Calculated properties

When a Zn atom (bonded to 4 O; 2.60 Å from the defect) at interstitial H (charge +1; as a hydroxyl; nearest metals Ga at 2.4 Å, Zn at 2.6 Å, Ga at 2.6 Å, Ga at 3.1 Å and Zn at 3.1 Å) in amorphous InGaZnO4 is calculated with r²SCAN (remark: not checked against measurements; a learned potential made the glass; without the cell's charged background, about 0.2 eV higher per unit of positive charge; with the core hole its sign may differ), the initial-state Zn 1s binding energy relative to the average for zinc in the defect-free film is 0.07 eV and the Zn 1s BE shift (initial state only, same atom, defective minus pristine) is 0.17 eV.